As2 Sr1 Zn2 (P-3m1) by HSE06 with spin-orbit coupling where it matters, at 300 K -> valence-band DOS effective mass m_d* from HSE06 0.29 m₀
Cd4 S1 Te3 (Pmm2) by HSE06 with spin-orbit coupling where it matters, at 300 K -> valence-band DOS effective mass m_d* from HSE06 0.44 m₀
Ag2 In2 S1 Te3 (C2) by HSE06 with spin-orbit coupling where it matters, at 300 K -> valence-band DOS effective mass m_d* from HSE06 0.45 m₀
Ag2 Be1 S4 Sn1 (I-4) by HSE06 with spin-orbit coupling where it matters, at 300 K -> valence-band DOS effective mass m_d* from HSE06 1.75 m₀
β-ZnP2 (P21/c) by HSE06 with spin-orbit coupling where it matters, at 300 K -> valence-band DOS effective mass m_d* from HSE06 1.20 m₀
Al3 As4 Ga1 (P-43m) by HSE06 with spin-orbit coupling where it matters, at 300 K -> valence-band DOS effective mass m_d* from HSE06 0.85 m₀
Ag1 S1 Tl1 (Pnma) by HSE06 with spin-orbit coupling where it matters, at 300 K -> valence-band DOS effective mass m_d* from HSE06 1.02 m₀
Ca1 N2 Zn2 (P-3m1) by HSE06 with spin-orbit coupling where it matters, at 300 K -> valence-band DOS effective mass m_d* from HSE06 1.30 m₀
Bi1 Cu1 O1 Se1 (P4/nmm) by HSE06 with spin-orbit coupling where it matters, at 300 K -> valence-band DOS effective mass m_d* from HSE06 2.58 m₀
As1 Ba2 Mg1 P1 (Cmc2₁) by HSE06 with spin-orbit coupling where it matters, at 300 K -> valence-band DOS effective mass m_d* from HSE06 0.74 m₀
rock salt PbTe (Fm-3m) by HSE06 with spin-orbit coupling where it matters, at 300 K -> valence-band DOS effective mass m_d* from HSE06 0.19 m₀
Hg3 S2 Te1 (C2), carriers: holes by HSE06 with spin-orbit coupling where it matters, at 300 K -> valence-band DOS effective mass m_d* from HSE06 0.77 m₀